DFT results

[HSE06] Al3 Ni2 Ru1 (P4/mmm, tetragonal): atomic volume = 12.3 Å3/atom